formula  symmetry  system  functional  remark  result
SiO2 in the amorphous state  -  one Ne atom, lowest-energy site in one cell, centered 2.82 Å from the nearest atom of the pristine glass, shortest contact Ne–O 2.84 Å  r2SCAN on r2SCAN+rVV10 geometries  not checked against measurements; a learned potential made the glass  solution energy (relative to the free gas, negative if bound) -0.04 eV
hydroxylated (-111) surface of monoclinic ZrO2 with 4.5 bridging OH groups per nm²  -  surface Zr atom (bonded to 6 O, and to O of the adsorbate; 1.6 Å below the adsorbate-free surface's top heavy atom) beside reacted BuPO3H2 (split into C4H10O3P (on Zr) and H (on O)), θ = 0.75 nm⁻²  HSE06 ΔSCF on r2SCAN+rVV10 geometries  its lab check passed, but had no case like this; other products may be lower; less sure for a transition metal in a compound  ΔE_B(Zr 3d5/2) relative to the substrate line -0.24 eV
non-crystalline In–Ga–Zn oxide with [In]:[Ga]:[Zn] = 3:1:1  -  In atom (with a share of the trapped electrons; neighbours O at 2.15, 2.18, 2.21, 2.22 and 2.25 Å; nearest metal In at 2.89 Å; 2.55 Å from the defect) at interstitial H (charge -1; as a hydroxyl; nearest metals Zn at 2.3 Å, Zn at 2.5 Å, In at 2.5 Å, In at 2.8 Å and Ga at 3.0 Å)  LAK ΔSCF on r2SCAN geometries  not checked against measurements; a learned potential made the glass; metals trap two of the electrons, and in HSE06 such forms are almost never as stable as charge +1; includes a lasting rearrangement of the glass; without the cell's charged background, about 0.2 eV higher per unit of positive charge  In 3d core-level binding energy shift relative to the In average in the defect-free film -0.08 eV
gaseous SbOCl3⁺  -  doublet, cation of: trichlorooxoantimony  ωB97X-D3(BJ)  -  energy of zero-point vibrations 0.167 eV; smallest harmonic wavenumber 63 1/cm; highest harmonic vibrational frequency 692 1/cm
fluorinated wurtzite ZnO(10-10) with 11.9 F/nm²  -  reaction Zn* + 2 F* + TMEDA(g) → Zn vacancy + ZnF2(TMEDA)(g) (TMEDA = tetramethylethylenediamine) at a top Zn atom (originally bonded to 4 F and 1 O), lateral cell area of 1.34 nm²  ωB97M-V//r2SCAN+rVV10  not checked against measurements; the surface is metastable, as it has a lower form  overall reaction energy, normalised to the number of atoms removed 0.80 eV
Ge–O bond cleavage in GeCl3-OGeH3 (a cluster model of GeO2) by H2O2 in aqueous solution with the reagent's O–O bond left intact  -  3 extra explicit H2O, [etchant] = 1 M, associative pathway  ωB97M-V/C-PCM//B3LYP-D4  this method missed its lab check  ΔG of the product complex vs. separated reactants (25 °C) 41.1 kJ mol⁻¹
a-InGaZnO4 model prepared by cooling at 3 K/ps  -  H atom (neighbours Zn at 1.75 Å (which has 3 O), In at 1.92 Å (5 O); nearest O at 2.75 and 2.77 Å) at an O vacancy holding one H (charge +1; as H on metal; the missing O was bonded to 3 In and 1 Zn; nearest metals Zn at 2.0 Å, In at 2.0 Å, In at 2.7 Å, In at 3.1 Å and Ga at 3.3 Å)  DFT-r2SCAN  such values missed their lab check, which had only other elements; a learned potential made the glass  C_Q (e²qQ/h) of ²H 0.059 MHz; asymmetry parameter of the nuclear quadrupole interaction 0.07
0°-aligned HfSe2 van der Waals bilayer with no lateral offset (AbC AbC)  -  site order: bottom to top, uppercase = anion  optB86b-vdW  not checked against measurements  interlayer C-mode frequency (rigid-layer approximation) 15.3 1/cm; wavenumber of the rigid-layer breathing mode 28.0 1/cm
molybdenum at the Σ7 (0001) twist grain boundary in hexagonal close-packed ruthenium  -  solute concentration at the boundary of 1 atom/1.33 nm²  DFT-r2SCAN  this method missed its lab check  E_seg at the most favorable segregation site, relative to a substitutional site in bulk Ru (negative if bound) -0.14 eV
Os  P63/mmc  interstitial O at the I2 stacking fault on (0001)  DFT-r2SCAN  -  oxygen Bader net charge at the most energetically favourable site within the fault -1.07 e; distance between oxygen and its closest atom at the energetically most favorable site in the fault 1.942 Å; Bader charge on O in the bulk-like region far from the fault -1.06 e; distance between O and its closest neighboring atom, far from the fault 1.894 Å; relaxation volume Ω_rel in the bulk-like region distant from the fault 10.8 Å³
silicon-I  -  carbon-oxygen pair (C_i–O_i), charge +1, spin 1/2, about Cs symmetry, nucleus: Si with 4 Si at 2.33 to 2.36 Å, 3.16 Å from the atom with the most spin, mean of 2 alike  PBEsol on HSE06 geometries  sensitive to the k-mesh  site spin magnetisation (Voronoi-cell integration) 0.028 electrons
the gas-phase reaction RuCpEt(CO)2 + H2O → RuEt(OH)(CO)2 + CpH  -  -  ωB97M(2)//PBE0-D3(BJ)  not checked against measurements; the saddle lies below the separated products; the barrier from the reactants' complex may be much higher  ΔH^‡ at 298 K for one step, referenced to isolated reactants 152.6 kJ mol⁻¹
gaseous GaMe2  -  name: dimethylgallium  ωB97M-V//ωB97X-D3(BJ)  -  energy change on structural relaxation of the cation after vertical ionization -1.16 eV; E(anion, optimized) − E(anion, neutral geometry) -0.36 eV
gas-phase dissociative ionization e⁻ + SiH(NHtBu) → SiH⁺ + NHtBu + 2 e⁻  -  -  ωB97M-V//ωB97X-D3(BJ)  not checked against measurements  thermochemical reaction threshold ΔE(0 K) 12.10 eV
β-Si3N4(10-10) slab capped with 4.5 NH2/nm² and 4.5 NH/nm²  -  etch step (*N)3Si(NH2) + HF(g) + HF(g) → (*N)2SiF(NH2) + *NH + HF(g) (HF breaking the Si-N back bond, with a second HF as the proton's relay), periodic slab with a lateral area of 1.32 nm²  RPBE//r2SCAN+rVV10  not checked against measurements; a lower adsorbed state, with the proton already passed, may exist; a proton is already shared or passed in the adsorbed state  combined adsorption energy E_ads of both molecules in the pre-reaction complex (negative if favourable) -1.26 eV
180° ferroelectric domain wall parallel to (010) in the polar orthorhombic (Pca2_1) phase of HfO2  -  with the tetragonal pattern reversed and the polar layers shifted by half a cell, at -1% biaxial strain across the polar axis  HSE06 on r2SCAN+rVV10 geometries  not checked against measurements; the cell's two walls differ; a lower form on the path isn't counted  domain-wall energy 336.6 mJ/m²; barrier for rigid one-step wall motion, O staying in its cation tetrahedron 492.3 mJ/m²
polar orthorhombic (Pca21) ZrO2 with Te on 12.5% of the cation sites  -  stress-free, one quasi-random Zr28Te4O64 cell, uniform polarization reversal with the polar and spacer layers swapping roles  r2SCAN+rVV10  this method missed its lab check; real films switch at far lower fields  forward-switching intrinsic E_c, from the steepest gradient of the energy–polarization path 24.9 MV/cm; backward intrinsic coercive field (maximum-slope estimate from the switching path) 21.8 MV/cm
OH⁻-induced Si–H bond rupture in Si(SiH3)(OH)2-H (a molecular model of silicon) in aqueous media  -  3 extra explicit H2O, [etchant] = 1 M, associative pathway  ωB97M-V/C-PCM//B3LYP-D4  this method missed its lab check  ΔG of the product complex vs. separated reactants (25 °C) -103.9 kJ mol⁻¹
FeB-type YNi  Pnma  r2SCAN structure, axes b < c < a  DFT-PBEsol  -  mean Fermi velocity v_F 3.68 ×10⁵ m/s
a single Mo adatom on Co(0001) with Cr in a quarter of its top layer  -  -  r2SCAN+rVV10  not checked against measurements; the added element's arrangement is assumed  lowest hopping diffusion barrier 0.460 eV
added Ru atom in a-ZrO2  -  total cell charge +2, mean over cells of the lowest-energy site  DFT-r2SCAN  this method missed its lab check; a learned potential made the glass  d_NN of Ru 2.04 Å
loss of one H atom from adsorbed CH3 to the Cu(111) surface, leaving CH2* and H*  -  -  r2SCAN+rVV10//rev-vdW-DF2  not checked against measurements  ΔE_rxn (species adsorbed separately) 0.71 eV
bare W(110) versus amorphous Si3N4 with 4.3 NH2 and 4.3 NH per nm²  -  initial uptake of tetrakis(dimethylamido)hafnium after the inhibitor (diethylamino)trimethylsilane (100 Pa; a layer with a one-molecule gap in each cell wherever it stays), precursor at 10 Pa  transition-state theory on rev-vdW-DF2//r2SCAN+rVV10 (no better than guessing on published processes)  this method missed its lab check on sticking probabilities; first steps on ideal surfaces, not a film's selectivity; one patch of a glass that a learned potential made; the slab has a lower form; this approach missed its lab check on selectivity; uptake on W(110) may be too high  log10 of the ratio of the uptake rate on W(110) to that on Si3N4 at 150 °C 3.5; log10 of the ratio of the uptake rate on W(110) to that on Si3N4 at 250 °C 4.8; log10 of the ratio of the uptake rate on W(110) to that on Si3N4 at 350 °C 5.0
oxygen-deficient Al-doped rutile TiO2 (2 Ti-site Al and 1 O vacancy in 12 f.u.)  -  most stable configuration found, fully relaxed, Pm symmetry, ideal rutile axes, a ≤ b  r2SCAN+rVV10  not checked against measurements; undoped rutile TiO2 comes out much too soft; includes local shifts around the defects  polar displacement parallel to a averaged over titanium sites 0.003 Å; average polar shift of Ti in the b direction 0.003 Å; c component of the average Ti polar displacement 0.022 Å